Crystal & Symmetry & Case & Theory & Remark & Result & measured \\
\hline
In3PSb2 & P3m1, trigonal & - & DFT (PBE) & - & ΔEf -0.12 eV/atom & - \\
RbAlO2 (rubidium aluminate) & Fd-3m, cubic & (110) plane strained biaxially by +3% & DFT-LDA & doubtful & hole effective mass mh* harmonically averaged over directions 1.432 m0 & - \\
MgZnF4 & Cmmm & - & DFT-LDA & - & ΔEf -3.16 eV/atom & - \\
magnesium silicide (MgSi2) & P-3m1, trigonal & - & DFT (PBEsol) & - & ρ_calc 2.340 g/cc; mean nearest-neighbour (NN) spacing 2.525 Å; lattice parameter along the a axis 3.687 Å; c-axis lattice parameter 4.851 Å; average Mg-site bond length (6 nearest neighbors) 2.870 Å & - \\
Na2Au2PbGe & Cm & +4.5% biaxial strain in the (001) plane & DFT (r2SCAN) & - & density of states within about 0.2 eV of the Fermi energy 0.268 states/eV per atom & - \\
WAs2 (tungsten diarsenide) & C2/m, monoclinic & uniaxial ε_[100] = +3%, ε⊥ = 0 & DFT (PBE) & - & density of states within about 0.2 eV of the Fermi energy 0.462 states/eV per atom; strain-induced change in total energy 12.79 meV per atom; uniaxial normal stress (compression negative) 7.244 GPa & - \\
AlCl3 (aluminum chloride) & - & two-dimensional crystal & DFT (PBE) & - & conduction band minimum below the vacuum level 2.49 eV & - \\
ordered Ge0.25Si0.75O2 & C2, monoclinic & under 16 GPa pressure & HSE06@PBE & - & calculated direct band gap 6.728 eV & - \\
lutetium aluminum gallium oxide (LuAlGa2O6) & Cm, monoclinic & - & DFT (PBEsol) & - & electron effective mass 0.32 m0 & - \\
cubic perovskite BaPaO3 & - & - & MACE-MPA-0 (machine-learned potential) & - & atomic volume 18.0 Å³ per atom & - \\
MoS2 (molybdenum disulfide) & - & two-dimensional crystal & BLYP & - & hole effective mass mh* harmonically averaged over directions 2.346 m0 & - \\
γ-titanium aluminide & P4/mmm, tetragonal & - & EAM (force field) & - & bulk elastic modulus 70 GPa & TiAl (γ, P4/mmm): bulk modulus = 111 GPa \\
WMoO4 & P-6m2 & - & rev-vdW-DF2 & - & atomic volume 11.5 Å³ per atom & - \\
SnSi5C3Ge3 & P3m1 & - & DFT (PBE) & - & atomic volume 16.9 Å³ per atom & - \\
PI3 (phosphorus triiodide) & R-3, rhombohedral & - & hybrid DFT (HSE06) & - & calculated direct band gap 2.858 eV & - \\
Sn2SSe & R-3m & -1% biaxial strain in the (11-20) plane & DFT (PBE) & without LO-TO splitting & highest Γ-point phonon frequency 183 1/cm & - \\
ordered MoSe1.25Te0.75 & P3m1, trigonal & - & PET-MAD-S 1.6+D3(BJ) (machine-learned potential) & without LO-TO splitting & highest Γ-point phonon frequency 344 1/cm & - \\
Pt2CuAl & P4/mmm & +3% uniaxial strain along [110] & TPSS & - & density of states within about 0.2 eV of the Fermi energy 0.173 states/eV per atom; ⟨vF⟩ 6.523 10⁵ m/s & - \\
magnesium cadmium tin oxide (MgCdSn2O6) & R3, rhombohedral & (0001) plane strained biaxially by -1% & DFT (PBEsol) & - & calculated direct band gap 1.887 eV & - \\
CaF2-type cobalt disilicide & - & - & AM05 & - & min. optical phonon freq. at Γ (imag. as negative) 352.4 1/cm & - \\
indium aluminum phosphide (InAl2P3) & P3m1, trigonal & - & SevenNet-l3i5 (machine-learned potential) & - & shear modulus (VRH average) 36.84 GPa; modulus of elasticity (Hill average) 93.58 GPa; single-crystal elastic constant C11 120.7 GPa; single-crystal elastic constant C12 40.84 GPa; single-crystal elastic constant C13 35.41 GPa; single-crystal elastic constant C33 147.6 GPa & - \\
sodium lanthanum zirconium oxide (NaLaZr2O6) & I-42m, tetragonal & - & RPBE & doubtful & electron effective mass 1.24 m0 & - \\
MoO3 (molybdenum trioxide) & - & two-dimensional crystal & GLLB-SC & - & electron effective mass 0.64 m0 & - \\
B6N3AsP2 & Cm & +2% biaxial strain in the (001) plane & MACE-MPA-0 (machine-learned potential) & - & strain-induced change in total energy 9.572 meV per atom; average in-plane normal stress (+ tensile, − compressive) 8.221 GPa & - \\